According to r2SCAN meta-GGA, Bi substituting for Te in Cu2CdSiS2Te2 (space group Fmm2) (1 in 8) has a calculated gap between filled and empty levels of 0.000 eV.
According to DFT (PBEsol), TiGeO4(110) surface (space group C2/m, #12) (7.0 Å film) has an ionization energy of 7.6 eV.
According to r2SCAN meta-GGA, Ca4MgTeS4 (space group Immm, #71) has a density of 3.068 g/cm³, a mean distance to the nearest neighbour of 2.834 Å, a lattice constant a of 4.082 Å, a lattice constant b of 5.727 Å, a lattice constant c of 20.39 Å and a mean distance from S to its 6 nearest neighbours of 2.857 Å.
According to r²SCAN+rVV10+SOC, Hf2PdAu3 (space group P4mm, #99) has a density of states within about 0.2 eV of the Fermi level of 0.234 states/eV per atom.
At the HSE03 level, a (110)-oriented film of Ba2MgAu (about 8 Å thick (on the ordered crystal's own axes), with Ni for the outermost Au) shows a calculated band gap of 0.0 eV.
According to r2SCAN meta-GGA, the point defect C_N in In4NAs3 (space group P-4m2, #115) (1 in 4) has a lattice constant a of 4.103 Å, a lattice constant c of 11.75 Å, a mean distance from the doped site to its 4 nearest neighbours of 2.277 Å and a change in volume per atom of 0.388 %.
At the r2SCAN meta-GGA level, Sb substituting for Si (5-fold site) in ZrNi2Si3 (space group C2/m) (1 in 24) shows a lattice constant a of 5.386 Å, a lattice constant b of 5.385 Å, a lattice constant c of 12.04 Å, a mean distance from the doped site to its 5 nearest neighbours of 2.440 Å and a change in volume per atom of 1.690 %.
At the r2SCAN meta-GGA level, Mg2Pd5Al(100) surface (space group Pbam, #55) (8.1 Å film) shows a density of states within about 0.2 eV of the Fermi level of 0.343 states/eV per atom.
According to r2SCAN meta-GGA, Mg substituting for Sr in SrRu2O6 (space group P-31m) (25% Mg) (remark: doubtful: the cells may differ in a second way, such as a distortion that only some of them made, so their differences needn't come from the stated change) has a lattice constant a of 5.125 Å, a lattice constant c of 5.069 Å, a mean distance from the doped site to its 6 nearest neighbours of 2.223 Å and a change in volume per atom of -6.223 %.
According to r²SCAN+SOC, the neutral point defect S_i in ordered Hg0.5Zn0.5S0.75Se0.25 (space group Cm, #8) (32-atom cell) has a calculated widest gap near the Fermi level of 0.610 eV and a calculated gap between filled and empty levels of 0.610 eV.
According to r²SCAN+rVV10, the neutral point defect V_Sn in MgTl2SnS4 (space group I-42m, #121) (32-atom cell) (remark: doubtful: the cell's symmetry or starting geometry may have kept it from a lower structure) has a calculated widest gap near the Fermi level of 1.153 eV and a calculated gap between filled and empty levels of 0.000 eV.
According to DFT-LDA, Ag4Cu3Al (space group R3m, #160) has a density of states within about 0.2 eV of the Fermi level of 0.288 states/eV per atom.
At the HSE06 hybrid DFT level, Ba2HoTaO6(110) surface (space group Fm-3m, #225) (11.9 Å film) shows an ionization energy of 6.1 eV.
At the r2SCAN meta-GGA level, Ca6Pd5Ag(010) surface (space group Cmmm, #65) (22.3 Å film) shows a work function of 2.9 eV.
According to HSE06 hybrid DFT, Zn8S2TeSe5 (space group Pm) has an onset of strong absorption (10 per μm) of 3.709 eV, a reflectance at 589 nm of 21.15 %, a refractive index at 589 nm of 2.703, an extinction coefficient at 589 nm of 0.009, a refractive index at 193 nm of 3.434 and an extinction coefficient at 193 nm of 2.175.
At the MACE-MPA-0 (machine-learned potential) level, Ti6Si2C (space group P-62m, #189) shows a bulk modulus of 142 GPa.